With PBEsol on HSE06 geometries, we obtain for the S–Ga complex (SC–GaSi) in 4H-SiC (4H polytype, charge 0, spin 1/2, on the hexagonal site of C and the hexagonal site of Si, about C1 symmetry, nucleus: C with 4 Si at 1.84 to 1.89 Å, 1.84 Å from the atom with the most spin) (remark: may not be the lowest state of this charge; the cell is far too small for this state; sensitive to the k-mesh) a N↑ − N↓ in the atom's Voronoi cell of 0.016 electrons.

With PBEsol on HSE06 geometries, we obtain for N on O's site next to Ta on Zr's site in monoclinic ZrO2 (P21/c) (charge +1, spin 1/2, on the O site with 3 Zr at a mean 2.09 Å, about C1 symmetry, nucleus: Zr with 6 O at 2.06 to 2.25 Å and 1 N at 2.18 Å, 2.18 Å from the atom with the most spin) (remark: this charge is never the stable one) a N↑ − N↓ in the atom's Voronoi cell of 0.003 electrons.

With HSE06, we obtain for the W–Ba complex (WHf–BaHf) in monoclinic HfO2 (#14) (charge -1, spin 1/2, about C1 symmetry, nucleus: Hf with 7 O at 2.06 to 2.23 Å, 3.85 Å from the atom with the most spin) a N↑ − N↓ in the atom's Voronoi cell of 0.008 electrons, a local p-channel spin population (PAW-sphere projection) of 0.001 electrons and a d-projected spin magnetization within the atom's PAW sphere of 0.008 electrons.

Calculations on the vacancy–Si complex (VP–SiGa) in zinc blende GaP (charge +1, spin 1/2, about Cs symmetry, nucleus: Ga with 3 P at 2.38 to 2.44 Å, 3.65 Å from the atom with the most spin, mean of 2 alike) with PBEsol on HSE06 geometries (remark: this charge is never the stable one) yield a N↑ − N↓ in the atom's Voronoi cell of 0.081 electrons.

Calculations on the Y–Sr complex (YLa–SrLa) in hexagonal La2O3 (charge 0, spin 1/2, about C1 symmetry, nucleus: La with 7 O at 2.36 to 2.73 Å, 2.66 Å from the atom with the most spin) with HSE06 (remark: a lower, rearranged state exists) yield a N↑ − N↓ in the atom's Voronoi cell of -0.007 electrons, a local p-channel spin population (PAW-sphere projection) of -0.001 electrons, a d-projected spin magnetization within the atom's PAW sphere of -0.003 electrons and a f-orbital spin population in the atom's PAW sphere of -0.001 electrons.

Calculations on C on Al's site next to Ca on Al's site in alpha-Al2O3 (R-3c) (charge +1, spin 1/2, about C1 symmetry, nucleus: C with 3 O at 1.28 to 1.30 Å, part of the defect, 2.71 Å from the atom with the most spin) with r2SCAN on HSE06 geometries (remark: a lower, rearranged state exists) yield a N↑ − N↓ in the atom's Voronoi cell of 0.000 electrons.

With HSE06, we obtain for Sn on Si's site next to interstitial Cr in diamond cubic Si (Fd-3m) (charge +1, spin 5/2, about C2v symmetry, nucleus: Si with 3 Si at 2.32 to 2.39 Å, 1 Cr at 2.51 Å and 1 Sn at 2.61 Å, 2.51 Å from the atom with the most spin, mean of 2 alike) a N↑ − N↓ in the atom's Voronoi cell of 0.091 electrons, a spin-up minus spin-down s occupation in the atom's PAW sphere of -0.004 electrons, a local p-channel spin population (PAW-sphere projection) of 0.017 electrons and a d-projected spin magnetization within the atom's PAW sphere of 0.008 electrons.

Calculations on the Y–F complex (YZr–FO) in HfZrO4 (#7) (polar orthorhombic phase, Hf and Zr in alternate (001) planes, charge +1, spin 1/2, on the O site with 1 Hf and 2 Zr at a mean 2.11 Å, about C1 symmetry, nucleus: Hf with 7 O at 2.09 to 2.24 Å, 2.12 Å from the atom with the most spin) with PBEsol on HSE06 geometries (remark: a lower, rearranged state exists) yield a N↑ − N↓ in the atom's Voronoi cell of -0.008 electrons.

With r2SCAN on HSE06 geometries, we obtain for the vacancy–P complex (VHf–PSi) in tetragonal HfSiO4 (#141) (charge 0, spin 1/2, about C1 symmetry, nucleus: P with 4 O at 1.50 to 1.56 Å, part of the defect, 4.4 Å from the atom with the most spin) (remark: this charge is never the stable one) a N↑ − N↓ in the atom's Voronoi cell of 0.000 electrons.

Calculations on C on Ge's site next to interstitial H in diamond-cubic Ge (Fd-3m) (at the measured lattice, charge 0, spin 1/2, about C3v symmetry, nucleus: Ge with 1 H at 2.17 Å and 3 Ge at 2.41 to 2.42 Å, with the most spin) with r2SCAN on HSE06 geometries yield a N↑ − N↓ in the atom's Voronoi cell of 0.428 electrons.